o-SiP2 (Pnma), two-dimensional (2D) nanosheet, 1L
functional: r²SCAN+rVV10
electron effective mass: 0.26 electron masses